Calculated properties

Within r2SCAN meta-GGA, barium hafnium sulfide [R3̄c, no. 167] is found to have a calculated direct band gap of 1.512 eV.
Within DFT (PBEsol), N5 W3 Zr2 [P6̄m2, no. 187] is found to have a bulk modulus B_0 of 326 GPa.
Hf1 Ir1 Li1 Sn1 [F4̄3m, no. 216] was studied in r2SCAN meta-GGA, where its reciprocal of the direction-averaged inverse hole effective mass equals 0.622 mₑ.
Ag4 Au1 Cu1 [C2/m, no. 12] was studied in MACE-MPA-0 (machine-learned potential) (remark: doubtful: the cell and its end members may not have kept one structure), where its energy relative to the composition-weighted average of AuAg₂ and CuAg₂ in their Immm forms equals 13.31 meV atom⁻¹.
Within LAK, Br1 Cl1 Cs1 Hg1 I1 [P2₁/m, no. 11] is found to have a CBM effective mass of 0.55 mₑ.
Within TASK, Co1 Mo1 Nb2 [P4/mmm, no. 123] (under uniaxial strain of +2.4% in the [001] direction) is found to have a density of states within about 0.2 eV of the Fermi energy of 0.589 states/eV per atom, an average v_F of 4.187 10⁵ m/s, a spin polarization near E_F of 44.33 % and a largest on-site spin moment of 1.683 Bohr magnetons.
Al1 B1 N2 [R3m, no. 160] was studied in M11, where its calculated energy band gap equals 9.7 eV.
Within PET-MAD-S 1.6 (machine-learned potential), Si2CGe [P-4m2] (at 2.5 GPa) is found to have an average volume per atom of 15 A^3/atom.
Within PBEsol+SOC, Ni1 Pt1 Si2 [P4mm, no. 99] is found to have a density of states within about 0.2 eV of the Fermi energy of 0.259 states/eV per atom.
Within DFT (PBEsol), Pb3 S3 Te1 Zn1 [R3m, no. 160] is found to have a CBM effective mass of 0.40 mₑ.
Ir1 Ni1 Pb4 [P4/mmm, no. 123] was studied in AM05, where its average volume per atom equals 23 A^3/atom.
Within revTPSS, La2Ni2GeSi [P-6m2] (remark: doubtful: it includes the strain energy of another functional's geometry) is found to have a formation energy of -0.7 eV atom⁻¹.
Within MACE-MPA-0 (machine-learned potential), FeNiPd7 [Fmm2] is found to have a polycrystalline shear wave velocity of 2.405 km s⁻¹ and a Debye temperature (elastic) of 328.4 K.
Within SevenNet-l3i5 (machine-learned potential), F1 H2 Na2 Rb1 [I4/mmm, no. 139] (remark: without LO-TO splitting) is found to have a highest phonon wavenumber at q = 0 (without LO–TO splitting) of 1009 cm-1.
Ge1 Hf2 [I4/mcm, no. 140] was studied in rev-vdW-DF2 (remark: without LO-TO splitting), where its highest phonon wavenumber at q = 0 (without LO–TO splitting) equals 246 cm-1.
Within PET-OMAD-S (machine-learned potential), NiAs-type scandium monotelluride is found to have an average volume per atom of 25 A^3/atom.